Computed values

crystal; space group; system; functional; remark; result
BeO; -; migration of the Cl interstitial, wurtzite, singly negative; HSE06; this method missed its lab check; activation energy for 3D migration 2.00 eV
La2O3; P-3m1; migration of the Ru interstitial, hexagonal, doubly positive; r²SCAN; "If the spin changes on the way, to 2 unpaired electrons, the barrier in r2SCAN could be as low as 2.71 eV; If the spin changes on the way, to 2 unpaired electrons, the barrier in HSE06 could be as low as 2.69 eV"; "migration barrier in the (0 0 1) plane 3.31 eV; upper-bound migration barrier for 3D percolation 3.86 eV"
Cu2O; Pn-3m; migration of the Au interstitial, cuprite, singly positive; r²SCAN; The lowest form's or the saddle's largest moves, in the smaller cell and then in HSE06, add up to over 0.8 Å, so HSE06's value is less sure; migration barrier for 3D diffusion 0.36 eV
LiO3Ta; R3c; vacancy-assisted diffusion of substitutional Cl on O sites, rhombohedral, triply positive; r²SCAN; The guest and the vacancy have formal charges of one sign, so they may repel, and be kept together only by the definition; "migration barrier in the (0 0 1) plane 1.35 eV; energy of the highest saddle point for an impurity jump 0.67 eV; upper-bound migration barrier for 3D percolation 1.41 eV"
wurtz-stannite Cu2HgS4Si; -; Cu vacancy hopping, ion charge: 1, path: the easiest; HSE06 on a learned potential's paths; -; Em 0.76 eV
In2O3; -; migration of the H interstitial, bixbyite, singly positive; r²SCAN; this method missed its lab check; activation energy for 3D migration 0.81 eV
Al2O3; -; O migration by the vacancy mechanism, θ-phase, charge +2; RPA+ on r²SCAN's orbitals; not checked against measurements; single-hop diffusion barrier at the second-shortest hop distance of 2.57 Å 2.09 eV
SeZn; -; migration of the C interstitial, doubly positive; RPA+ on r²SCAN's orbitals; this method missed its lab check; activation energy for 3D migration 0.63 eV
HfO4Zr; Pc; migration of the Pd interstitial, ordered ferroelectric, doubly positive; HSE06; -; migration energy barrier along the [1 0 0] direction 2.19 eV
SiC; -; Au migration by the interstitial mechanism, 3C, charge +1; RPA+ on r²SCAN's orbitals; this method missed its lab check; activation energy for 3D migration 1.69 eV
GaP; -; migration of the N interstitial, net charge 0, unpaired electrons: 1; RPA+ on HSE06's orbitals; The program warned of lost_moment; activation energy for 3D migration 1.50 eV
BAs; F-43m; Mg migration by the vacancy mechanism, zinc-blende, on B's site, paired with a vacancy of B, charge -4; HSE06; "The guest and the vacancy have formal charges of one sign, so they may repel, and be kept together only by the definition; The r2SCAN search in 216 sites also met a path whose top is at only about 3.3 eV; The program warned of excitonic_instability at the lowest form or on the highest hop, so an electronic state may not be the lowest; At the highest saddle the closed shell isn't the lowest electronic state; In r2SCAN a state with 2 unpaired electrons is lower at the lowest form or the saddle, and no path was calculated in it"; migration barrier for 3D diffusion 4.06 eV
forsterite (Mg2O4Si); -; Mg vacancy hopping, ion charge: 2, path: the easiest; r²SCAN on a learned potential's paths; -; Em 0.81 eV
HfSiO4; I41/amd; Br migration by the interstitial mechanism, zircon-type, charge -1; HSE06; In r2SCAN a form with the displaced host atom further from the guest, or the host further rearranged, lies up to 1.1 eV below the lowest compact form; migration energy barrier along the [0 0 1] direction 0.19 eV
CdTe; -; migration of the Cl interstitial, singly positive; r²SCAN; this method missed its lab check; activation energy for 3D migration 0.56 eV
O3SrTi; I4/mcm; migration of the Ni interstitial, tetragonal, doubly positive; HSE06; "At the highest saddle the closed shell isn't the lowest electronic state; If the spin changes on the way, to 2 unpaired electrons, the barrier in r2SCAN could be as low as 1.77 eV; If the spin changes on the way, to 2 unpaired electrons, the barrier in HSE06 could be as low as 1.78 eV"; migration barrier for 3D diffusion 2.85 eV
GeO2; -; migration of the Cl interstitial, α-quartz, singly negative; HSE06; this method missed its lab check; diffusion barrier along [0 0 1] 0.15 eV
TaC; Fm-3m; Si migration by the vacancy mechanism, rock-salt, on Ta's site, paired with a vacancy of Ta; r²SCAN; The lowest form has the vacancy as far from the guest as the definition allows, so they may repel, and be kept together only by the definition; "migration barrier for 3D diffusion 4.30 eV; energy of the highest saddle point for an impurity jump 1.22 eV"
TeZn; -; migration of the Ga interstitial, singly positive; HSE06; -; migration barrier for 3D diffusion 1.24 eV
NiSi; Pnma; vacancy-assisted diffusion of substitutional Cr on Ni sites, orthorhombic; r²SCAN; -; "migration energy barrier along the [0 1 0] direction 2.40 eV; energy of the highest saddle point for an impurity jump 1.79 eV; upper-bound migration barrier for 3D percolation 2.51 eV"
TiO2; -; Y migration by the vacancy mechanism, rutile, on Ti's site, paired with a vacancy of Ti, charge -5; r²SCAN; "The guest and the vacancy have formal charges of one sign, so they may repel, and be kept together only by the definition; this method missed its lab check"; diffusion barrier along [0 0 1] 2.10 eV
AlN; -; migration of the Au interstitial, singly negative; RPA+ on r²SCAN's orbitals; this method missed its lab check; migration barrier in the (0 0 1) plane 0.55 eV
N4Si3; -; migration of the B interstitial, β-phase, singly positive; CCSD(T) embedded in RPA+; this method missed its lab check; diffusion barrier along [0 0 1] 1.01 eV
OSn; P4/nmm; migration of the Pt interstitial, tetragonal, net charge 0; r²SCAN; -; "migration barrier in the (0 0 1) plane 0.53 eV; upper-bound migration barrier for 3D percolation 2.59 eV"
MgO; -; migration of the Ti interstitial, doubly positive, unpaired electrons: 2; HSE06; "In r2SCAN a form with the displaced host atom further from the guest, or the host further rearranged, lies up to 0.2 eV below the lowest compact form; this method missed its lab check"; activation energy for 3D migration 0.89 eV
rutile-type F2Ni; -; F vacancy hopping, ion charge: -1, path: the easiest; HSE06 on a learned potential's paths; -; Em 0.81 eV
orthorhombic LaO3Ti; Pnma; O vacancy hopping, ion charge: -2, path: the easiest; r²SCAN+U on a learned potential's paths; -; Em 1.31 eV
O2Zr; P21/c; migration of the Pd interstitial, monoclinic, net charge 0; HSE06; -; migration barrier in the (1 0 0) plane 2.23 eV
O3Y2; Ia-3; migration of the C interstitial, bixbyite, net charge +4; HSE06; -; migration barrier for 3D diffusion 2.12 eV
BN; P63/mmc; Sb migration by the interstitial mechanism, hexagonal, charge -1; HSE06; The lowest form's or the saddle's largest moves, in the smaller cell and then in HSE06, add up to over 0.8 Å, so HSE06's value is less sure; migration barrier in the (0 0 1) plane 0.01 eV
C; -; Fe migration by the interstitial mechanism, diamond-cubic, charge +1, unpaired electrons: 1; r²SCAN; -; activation energy for 3D migration 1.41 eV
InGaAs2; -; Si migration by the interstitial mechanism, ordered zinc-blende, charge +2; HSE06; -; migration barrier in the (0 0 1) plane 0.89 eV